IrAsI in P3m1, no. 156
functional: PBE+D3(BJ)
elastic constant C13: 39.54 GPa
elastic constant C33: 68.75 GPa
elastic constant C44: 21.01 GPa
Poisson's ratio (Hill average): 0.305

PbSnI6 in R3, no. 146
functional: PBE+D3(BJ)
elastic constant C13: 7.94 GPa
elastic constant C33: 20.47 GPa
elastic constant C44: 5.63 GPa
Poisson's ratio (Hill average): 0.299